Task: estimate the PBEsol ΔSCF on r2SCAN+rVV10 geometries result for an F atom (bonded to H, and to Zr of the surface; donating an H bond to O) of intact adsorbed HF on hydroxylated monoclinic ZrO2(-111) surface (4.5 bridging OH/nm²) (coverage 0.75 per nm²) (remark: not checked against measurements; at best metastable, as a reacted form is lower).
Answer: F 1s core-level shift (CLS) from the line of F bound to H in gas-phase HF -4.10 eV

Task: estimate the DD-RSH-CAM result for Y-site Ni in yttrium aluminum garnet (Al5Y3O12) (remark: less sure for a partly filled d or f shell; the carriers may be the host's own; a charge may not be stable; the host's gap may be too wide; this method missed its lab check).
Answer: (+2/+1) thermodynamic transition level above the valence band edge 1.51 eV and (+2/+1) thermodynamic transition level below the conduction band edge 6.57 eV

Task: estimate the RPBE on r2SCAN+rVV10 geometries result for a polar Pca2_1 HfO2(001) slab between the Ti faces of two TiN(111) electrodes shorted together (8 cation planes thick, rock-salt TiN strained to fit the film, abrupt single-domain model, polarization counted from cubic fluorite, with 1/2 O removed and 1/2 F added for each outermost cation at its top interface, polarized toward the top interface) (remark: not checked against measurements).
Answer: internal electric field along the film normal (positive along the polarization) -0.6 MV/cm

Task: estimate the DD-PBE0 on HSE06 geometries result for Si-site Ge neighboring Si-site Ge in β-Si3N4 (P6_3/m) (charge -1, spin 1/2, about C1 symmetry, nucleus: Si with 4 N at 1.66 to 1.74 Å, 3.07 Å from the atom with the most spin) (remark: this charge is never the stable one).
Answer: Voronoi spin population of the atom 0.030 electrons

Q: What does PBEsol ΔSCF on r2SCAN+rVV10 geometries give for an O atom (in C11H10Co2O5; bonded to C, and to Hf of the surface; one of 2 alike) of the adsorbed product of the step CCTBA → CO* + C11H10Co2O5* (CCTBA dissociates at its Co-C bond) on clean m-HfO2(-111) (coverage 0.76 per nm²) (remark: its lab check passed, but had no case like this; the product may have lower forms; less sure, as electrons probably drifted into a level that the hole pulls down)?
A: The BE(O 1s) relative to E_vac of the surface prior to adsorption (single-line experimental calibration) is 539.01 eV and the ΔBE(O 1s) vs. the substrate peak is 3.35 eV.

Task: estimate the DFT (PBEsol) result for the band of the Hf-Cl stretch of Cl bonded to Hf (mixed with the motion of the slab's own bonds; 3 modes per cell) at the reacting site after the step Al-O-H* + HfCl4 → Al-O-HfCl3* + HCl (earlier: AlMe3 monomer binds at O-H and loses Me as CH4, then H2O replaces the grafted group's Me with OH, releasing CH4 (twice)) on low-cristobalite SiO2(101) (single-silanol coverage: 4.9 nm⁻²) (1.6 nm² cell) (remark: not checked against measurements; the product may have lower forms; less sure, as it couples to atoms that were held).
Answer: infrared intensity per cell for polarization perpendicular to the surface 3.5 km/mol

Task: estimate the HSE06 on r2SCAN geometries result for an O atom (bonded to 3 In and 1 Ga at 1.86 to 2.37 Å) in amorphous In-Ga oxide (In:Ga = 2:1) (defect-free, quenched sample 8) (remark: such values missed their lab check; a learned potential made the glass).
Answer: ¹⁷O quadrupolar coupling constant C_Q -2.69 MHz

Q: What does ωB97M-V/SMD//B3LYP-D4 give for the transition state in the aqueous cleavage of the Nb-N bond of NbO(OH)2-NHNbO(OH)2 (a cluster model of the oxidised surface of a nitride of Nb) by acid hydrolysis with H3O⁺ (3 further explicit waters, etchant at 1 mol/L, hydrolysis; at this point: Nb-N breaks)?
A: The WBI(Nb–N_leaving) is 0.05, the IAO partial charge of the central Nb is 1.86 e and the intrinsic atomic orbital (IAO) charge of the departing nitrogen is -0.89 e.

Q: What does DD-r2SCAN give for Os on Al's site in wurtzite AlN (P63mc) (net spin 2 μB at charge +3 and 1 μB at charge +2)?
A: The offset ΔQ of the potential energy curve minima for charge states +3 and +2 is 1.86 amu^½ Å and the largest shift in atomic position between the relaxed +3 and +2 charge states is 0.11 angstrom.

Task: estimate the HISS result for interstitial O neighboring N on a lattice site in Si (net spin 1 μB at charge 0 and 0 μB at charge -1).
Answer: offset ΔQ of the potential energy curve minima for charge states 0 and -1 2.04 amu^½ Å and largest shift in atomic position between the relaxed 0 and -1 charge states 0.28 angstrom

Task: estimate the LC-ωPBE-D3(BJ)/SMD//B3LYP-D4 result for the aqueous AlCl2(H2O)-PH2 + H3PO4 reaction (Al–P cleavage, AlP cluster model) (3 further explicit waters, etchant at 1 mol/L, a path on which the metal first binds the new group) (remark: this method missed its lab check; the vibrations don't confirm a saddle; the metal has fewer neighbors than in many solids, so may react far more easily than its film; the metal may hold too few waters; ωB97M-V's barriers on metals are below measured ones).
Answer: Gibbs free energy barrier at 25 °C (largest rise from the reactants or any preceding minimum) 41.7 kJ/mol and lg(k/s⁻¹) per bond from Eyring theory at 25 °C and c(etchant) = 1 mol/L 5.5

Q: What does LC-ωPBE-D3(BJ)/SMD//B3LYP-D4 with no outer waters and a literature proton hydration energy give for the aqueous equilibrium [Ba(C4H4O6)(H2O)6] ⇌ [Ba(C4H4O6)(OH)(H2O)5]⁻ + H⁺ (ligand, in any protonation state: L-tartrate) (remark: the same calculation in ωB97M-V/SMD missed its lab check; the method's mean absolute error on like measurements is 4.1 log units)?
A: The dissociation constant (pKa, 25 °C) is 19.5.

Q: What does HSE06 ΔSCF on r2SCAN geometries give for Ca on Ga's site next to Cl on O's site in β-Ga2O3 (C2/m) (charge 0, on the Ga site with 6 O at 1.94 to 2.07 Å and the O site with 3 Ga at 1.84 to 1.94 Å, atom: Ca with 5 O at 2.12 to 2.30 Å and 1 Cl at 2.55 Å, part of the defect) (remark: such values missed their lab check, which had only other elements)?
A: The Ca 2p core-level shift with respect to Ca_Ga in the -1 charge state is 0.57 eV.

Q: What does r2SCAN meta-GGA give for a Zn atom (bonded to 4 O and 1 H; to 4 O without the defect; 1.97 Å from the defect) at an O vacancy holding one H (charge +1; as H on metal; the missing O was bonded to 2 Ga and 1 Zn; nearest metals Ga at 1.8 Å, Zn at 2.0 Å, Ga at 2.8 Å, Zn at 3.3 Å and Ga at 3.5 Å) in amorphous In-Ga-Zn oxide (In:Ga:Zn = 1:3:2) (remark: such values missed their lab check; a learned potential made the glass; includes a lasting rearrangement of the glass; the sign means little, as η is near 1)?
A: The zinc-67 quadrupolar coupling C_Q is -26.2 MHz and the asymmetry ηQ of the quadrupole coupling tensor is 0.91.

Task: estimate the r2SCAN meta-GGA result for an O atom (bonded to 2 In and 2 Zn; 3.33 Å from the defect) at interstitial H (charge -1; as H on metal; nearest metals In at 1.9 Å, In at 2.0 Å, Zn at 2.5 Å, Zn at 2.8 Å and In at 3.0 Å) in amorphous In-Zn oxide (In:Zn = 2:1) (remark: not checked against measurements; a learned potential made the glass; usually not the lowest form at this charge; without the cell's charged background, about 0.2 eV higher per unit of positive charge; with the core hole its sign may differ).
Answer: initial-state O 1s core-level binding energy shift relative to the O average in the defect-free film -0.19 eV and defect-induced initial-state shift in the O 1s binding energy of the same atom -0.03 eV

Task: estimate the LAK on r2SCAN geometries result for an O atom (bonded to 3 Ga; 2.96 Å from the defect) at an O vacancy with one H 2.5 Å away (charge +1; as H on metal; the missing O was bonded to 3 Ga; the metals nearest to the vacant site are Ga at 1.8 Å, Ga at 2.2 Å, Ga at 2.3 Å, Zn at 2.8 Å and Ga at 3.1 Å) in amorphous mixed oxide of indium, gallium and zinc in the atomic proportions 1:4:1 (remark: such values missed their lab check; a learned potential made the glass).
Answer: ¹⁷O quadrupolar coupling constant C_Q 5.97 MHz

Task: estimate the r2SCAN+rVV10 result for the reaction O-H* + TiCl4 → O-TiCl3* + HCl (first ligand exchange) on chlorinated α-Al2O3(0001), with 5.1 terminal Cl and 5.1 bridging OH per nm² (1.37 nm² cell) (remark: not checked against measurements).
Answer: E(pre-reaction complex) − E(surface) − E(gas-phase reactant) -0.27 eV, ΔE_rxn (separated reactants → separated products) 1.72 eV, overall reaction energy at the most favourable site found (isolated reactants → isolated products) 1.31 eV, reaction energy from isolated reactants to adsorbed products (before desorption) 1.52 eV and desorption energy of the gas-phase product 0.20 eV

Task: estimate the r2SCAN-D4/SMD//B3LYP-D4 result for Ge-Ge bond cleavage in GeH2(GeH3)-GeH3 (a cluster model of germanium) by HF2⁻ in aqueous solution (4 further explicit waters, etchant at 1 mol/L, direct path with no adduct) (remark: this method missed its lab check; the vibrations don't confirm a saddle).
Answer: free energy of the hydrogen-transfer transition state TS2 with respect to the isolated reactants at 25 °C 143.4 kJ/mol

Q: What does PBEsol (partly with r2SCAN force constants) + T-matrix and Boltzmann transport give for Ga-site Gd in zinc indium gallium oxide (ZnInGaO4) (R3m) (ordered model, neutral, averaged over directions) (remark: the same calculation in r2SCAN missed its lab check; the real, disordered material conducts heat much less well)?
A: The κph (T = 300 K, n_def = 1 × 10¹⁷ cm⁻³) is 22.7 W/m·K, the 300 K lattice thermal conductivity at a defect density of 1E18 cm-3 is 22.7 W/m·K, the lattice thermal conductivity at 300 K for a defect concentration of 1 × 10¹⁹ cm⁻³ is 21.9 W/m·K, the 300 K lattice thermal conductivity at a defect density of 1E20 cm-3 is 18.3 W/m·K and the lattice thermal conductivity κL (300 K, 1e21 defects/cm³) is 11.2 W/m·K.

Task: estimate the RPBE ΔSCF on r2SCAN+rVV10 geometries result for a surface Ta atom (bonded to 3 N, and to Mo of the adsorbate; level with the adsorbate-free surface's top heavy atom) beside reacted MoCl5 (split into Cl2Mo (on Ta) and 3 × Cl (on Ta)) on bare θ-TaN(0001), ending in Ta (coverage 1.12 per nm²) (remark: its lab check passed, but had no case like this; the surface is metastable, as it has a lower form; other products may be lower).
Answer: ΔBE(Ta 4f7/2) vs. the substrate peak -1.13 eV

Q: What does r2SCAN meta-GGA give for Pt on Pd's site in amorphous Pd80Si20 (mean over sites) (remark: not checked against measurements; a learned potential made the glass; sites were chosen for an easy hop of the host's atom)?
A: The energy gained on bringing a Pd vacancy from far away to a neighbouring site is -0.04 eV and the migration barrier into a neighboring Pd vacancy is 0.36 eV.

Q: What does HSE06-D3(BJ)//r2SCAN+rVV10 give for the reaction N-GaMe2* + N2H4 → N-GaMe(NHNH2)* + CH4 (co-reactant's ligand exchange; following N-H* + GaMe3 → N-GaMe2* + CH4; the grafted Ga is bonded to one N and one NH2 of the surface) on (10-10)-oriented GaN functionalized with a single NH2 at every surface Ga site and a single H at every surface N site (0.99 nm² cell) (remark: not checked against measurements)?
A: The E(pre-reaction complex) − E(surface) − E(gas-phase reactant) is -0.63 eV, the ΔE_rxn (separated reactants → separated products) is -0.73 eV, the reaction energy from isolated reactants to adsorbed products (before desorption) is -0.93 eV and the desorption energy of the gas-phase product is 0.20 eV.

Task: estimate the rev-vdW-DF2 result for an ordered monolayer of the thiol C8H18S (R-SH → RS* + ½ H2, R = octyl) on clean (110) facet of RuAl (3.19 molecules per nm², 2 per cell) (remark: this kind of calculation missed its lab check; r2SCAN+rVV10's magnetism here may be an artefact; such tilts were far too large).
Answer: average angle between the molecular tails and the surface normal 56.5 degrees

Q: What does rev-vdW-DF2 give for RhCl(PF3)2 on the (211) surface of rhodium precovered with 7.3 CO species per nm² (1.78 nm² cell) (remark: this method missed its lab check on clean surfaces; it may split as it lands)?
A: The adsorption energy (negative values indicate binding) is -3.14 eV.

Task: estimate the TASK on r2SCAN geometries result for P63mc GaN containing 1.2×10²¹ cm⁻³ of Bi_N substitutional defects (2.78% of N sites) (periodic array of neutral dopants, at the undoped r2SCAN lattice, no spin-orbit coupling) (remark: not checked against measurements).
Answer: computed mean energy of the Bi p level in the gap above the valence band edge 1.13 eV, computed low-energy edge of the Bi p gap level, E − EV 0.71 eV, computed top of the Bi p impurity level in the band gap, relative to the valence band maximum 1.64 eV, Bi p gap-state occupancy 100 % and fraction of the Bi p level in the band gap residing on Bi 35 %

Task: estimate the HSE06 hybrid DFT result for a lattice vacancy neighboring N on a lattice site in cubic diamond (C) (net spin 2 μB at charge -1 and 1 μB at charge -2) (remark: such barriers missed their lab check, and real ones can be far lower).
Answer: non-radiative electron-capture barrier by Marcus theory, starting from charge state -1 0.19 eV

Task: estimate the HSE06 hybrid DFT result for F on O's site next to Ga on Mg's site in MgO (Fm-3m) (charge +1, spin 1/2, about C4v symmetry, nucleus: O with 6 Mg at 2.07 to 2.11 Å, 4.66 Å from the atom with the most spin, mean of 4 alike) (remark: this charge is never the stable one).
Answer: ¹⁷O Fermi contact term -3.95 MHz, ¹⁷O dipolar hyperfine coupling T (A∥ = a_iso + 2T) -0.35 MHz, nuclear quadrupole coupling constant of ¹⁷O 0.13 MHz, asymmetry of the EFG tensor 0.04, Voronoi spin population of the atom 0.002 electrons and integrated p spin density inside the atomic PAW sphere 0.001 electrons

Q: What does DD-PBE0 on HSE06 geometries give for interstitial H neighboring Y-site Zr in cubic Y2O3 (charge -1, spin 1/2, on the Y site with 6 O at a mean 2.28 Å, about C1 symmetry, nucleus: Zr with 6 O at 2.15 to 2.26 Å, part of the defect and with the most spin) (remark: not checked against measurements)?
A: The quadrupole interaction constant eQV_zz/h for zirconium-91 is -33.4 MHz.

Task: estimate the r2SCAN on HSE06 geometries result for vanadium (V, which isn't a vacancy) on Si's site next to interstitial H in 4H-SiC (P63mc) (4H polytype, charge -1, spin 1/2, on the hexagonal site of Si, about Cs symmetry, nucleus: C with 3 Si at 1.85 to 1.88 Å and 1 V at 1.97 Å, 1.97 Å from the atom with the most spin) (remark: in a test radical the isotropic part was over 25% off the all-electron value).
Answer: carbon-13 contact hyperfine coupling -17.2 MHz and dipolar part of the ¹³C hyperfine interaction, (A∥ − A_iso)/2 -0.69 MHz

Q: What does DD-RSH-CAM give for Ca on Hf's site in HfZrO4 (Cmmm)?
A: The most positive stable charge is 1 e and the q_min (lowest stable charge state) is -2 e.

Task: estimate the HISS result for V_Al near the SiO2/Al0.25Ga0.75N interface on the polar faces of Al0.25Ga0.75N (0.6 Å into the Al0.25Ga0.75N from interface 1, the metal face, (0001), of Al0.25Ga0.75N against SiO2, at a site bonded to 3 N + 1 O) (remark: one site in one model; a broken-symmetry spin state; the same calculation in HSE06 missed its lab check).
Answer: effective Hubbard correlation energy U of the defect at charge -1 0.73 eV

Q: What does HSE06-D3(BJ)//r2SCAN+rVV10 give for the etch step *La + *OH + HCl(g) → *La-Cl + H2O(g) (HCl turning OH into H2O) on hydroxylated hexagonal La2O3(0001), with 10.0 OH per nm² (1.20 nm² cell) (remark: not checked against measurements; the surface has many forms, and lower ones may exist; the surface is metastable, as it has a lower form)?
A: The ΔE (separated reactants → separated products) is -1.45 eV and the reaction energy from separated reactants to adsorbed products is -1.74 eV.